DFT results

r²SCAN predicts that Fe4Pt (space group R-3m) has a maximum local magnetic moment of 3.05 μ_B, a saturation magnetization of 2.22 T, a modulus of the electron spin polarization P(EF) of 46 % and an E(lowest non-FM order) − E(FM) of 108 meV per magnetic atom.